Formula & Case & Theory & Remark & Impurity segregation energy with respect to a substitutional lattice site in bulk MoSi₂ (negative if bound) [eV] \\
\hline
Ru substituting for Si at the (211) twin boundary in C11b MoSi2 & substituting for Si 1.6 Å from the boundary plane, one solute atom per 0.85 nm² & DFT-r2SCAN & not checked against measurements; may not be fully relaxed; the solute relaxes over 1 Å off that site & -1.87 \\